1. vacuum-separated HfO2 (010) slab containing 6 cation layers and constructed from the monoclinic structure (space group P21/c), 26 Å² surface cell, 1 × (one O swapped for 2 Cl) on each of the top and bottom faces: r2SCAN+rVV10 (remark: not checked against measurements) mean bond length in cation layer 1 (counted from the surface, mean of both faces) 2.132 Å, mean bond length in cation layer 2 (counted from the surface, mean of both faces) 2.130 Å, mean bond length in cation layer 3 (counted from the surface, mean of both faces) 2.128 Å
2. freestanding (110)-oriented Hf0.5Zr0.5O2 thin film 8 cation layers thick, cut from the ferroelectric orthorhombic Pca2_1 phase, P along c, Hf and Zr ordered on alternate planes, F substituted for 3 O per 37 Å² on each face, 2 F per O removed: r2SCAN+rVV10 (remark: not checked against measurements; it may have no barrier to the lower form; only metastable) mean bond length in cation layer 1 (counted from the surface, mean of both faces) 2.053 Å, mean bond length in cation layer 2 (counted from the surface, mean of both faces) 2.137 Å, mean bond length in cation layer 3 (counted from the surface, mean of both faces) 2.139 Å, mean bond length in cation layer 4 (counted from the surface, mean of both faces) 2.130 Å
3. vacuum-separated ZrO2 (001) slab containing 7 cation layers and constructed from the monoclinic structure (space group P21/c), zero adsorbate coverage: r2SCAN+rVV10 (remark: not checked against measurements) mean bond length in cation layer 1 (counted from the surface, mean of both faces) 2.067 Å, mean bond length in cation layer 2 (counted from the surface, mean of both faces) 2.130 Å, mean bond length in cation layer 3 (counted from the surface, mean of both faces) 2.139 Å, mean bond length in cation layer 4 (counted from the surface, mean of both faces) 2.140 Å